First-principles data

hexagonal Fe6CGe2 (space group P-62m) was studied in MACE-MPA-0 (machine-learned potential) (remark: without LO-TO splitting), where its ω_max(Γ) equals 466 1/cm.

Within MACE-MPA-0 (machine-learned potential), monoclinic NiVSc2O6 (space group P2_1/c) (remark: without LO-TO splitting) is found to have an ω_max(Γ) of 677 1/cm.

Within DFT-LDA, monoclinic Cu2AgRu (space group P2/m) (remark: without LO-TO splitting) is found to have an ω_max(Γ) of 276 1/cm.

Within MACE-MPA-0 (machine-learned potential), monoclinic Zn3AsCl2Br (space group Pm) (remark: without LO-TO splitting) is found to have an ω_max(Γ) of 261 1/cm.

Within PET-OMat-S (machine-learned potential), monoclinic InGeBi (space group Cm) (remark: without LO-TO splitting) is found to have an ω_max(Γ) of 154 1/cm.

Within PET-MAD-S 1.6+D3(BJ) (machine-learned potential), C8H4Cl2N2 (space group C2/c) (at 8 GPa) (remark: without LO-TO splitting) is found to have an ω_max(Γ) of 3279 1/cm.

InGe2 (space group I4/mmm) was studied in HSE06 hybrid DFT (remark: doubtful: it relaxed to a cell whose proportions differ from the given one's by over 8%; without LO-TO splitting), where its ω_max(Γ) equals 122 1/cm.

cubic Al4NiCoO8 (space group F-43m) was studied in DFT (PBEsol) (remark: not the ground state; without LO-TO splitting), where its ω_max(Γ) equals 746 1/cm.

tetragonal Y5SiS4 (space group I4/m) was studied in DFT (PBEsol) (remark: without LO-TO splitting), where its ω_max(Γ) equals 345 1/cm.

Within MACE-MPA-0 (machine-learned potential), CsScS2 (space group R-3m) (remark: without LO-TO splitting) is found to have an ω_max(Γ) of 312 1/cm.

hexagonal Al3PtRh2Hf3 (space group P-62m) was studied in SevenNet-0 (machine-learned potential) (remark: doubtful: it relaxed to a cell whose proportions differ from the given one's by over 8%; without LO-TO splitting), where its ω_max(Γ) equals 286 1/cm.

tetragonal Rh6CrY (space group P4/mmm) was studied in PET-OMat-S (machine-learned potential) (remark: without LO-TO splitting), where its ω_max(Γ) equals 226 1/cm.